NiNb$_{5}$ [Cmmm] by PET-MAD-S 1.6 (machine-learned potential) => wavenumber of the lowest-lying optical phonon at the Brillouin zone centre (negative if imaginary) 107.1 cm⁻¹
Ni$_{2}$MoTi$_{3}$ [P4/mmm] by GGA-PBEsol => incompressibility 173 GPa
Sr2SSe [R-3m] by HSE (remark: doubtful: it includes the strain energy of another functional's geometry) => E$_{f}$ -2.28 eV per atom
SnGe$_{3}$ [R-3m], +2% uniaxial strain along [11-20] by r²SCAN => c 40.88 Å, D$_{calc}$ 5.346 g cm⁻³, average distance from each atom to its closest neighbor 2.496 Å, shortest center-to-vertex distance in the Ge coordination polyhedron 2.458 Å, longest Ge–X distance (X = first-shell neighbor) 2.612 Å, mean lateral strain ε$_{lat}$ -0.408 %
InNb$_{2}$Hf$_{2}$ [I4/mmm] by r²SCAN => V/N 20.3 Å³/atom
In$_{2}$CuSrGe [I4mm], on the lattice of SrAuIn2Ge by GGA-PBEsol => density of states N(E) averaged over approximately E$_{F}$ ± 0.2 eV 0.242 states/eV per atom, Drude plasma energy ħω_p averaged over directions 4.257 eV, basal-plane Drude plasma energy ħω_p 4.883 eV, ħω_p,c 2.584 eV, bulk resistivity × MFP, directional mean 24.48 10⁻¹⁶ Ω m², ρ$_{0λ}$ within the basal plane 18.89 10⁻¹⁶ Ω m²
CuFe$_{2}$Ca$_{3}$O$_{6}$ [C2/m] by GGA-PBEsol => E$_{f}$ -2.01 eV per atom
MoW$_{4}$N$_{5}$ [P-6m2] by GGA-PBEsol => cell parameter a 2.840 Å, c 14.37 Å, D$_{calc}$ 14.91 g cm⁻³, average distance from each atom to its closest neighbor 2.168 Å
Ru$_{3}$Fe$_{3}$NbTa$_{2}$Ti$_{3}$ [Cmm2] by r²SCAN => net magnetization 0.23 μB per atom
ZnCdS$_{2}$ [P-4m2], at 1.5 GPa by PBE0 => calculated smallest direct gap 3.192 eV
RbC$_{2}$N$_{2}$Br [C2/m], -2.25% biaxial strain in the (001) plane, other dimensions held by HSE => calculated E$_{gap}$ 6.71 eV
WCo3Al2 [P4/mmm] by EAM (force field) (remark: doubtful: it relaxed to a cell whose proportions differ from the given one's by over 8%) => V/N 13.9 Å³/atom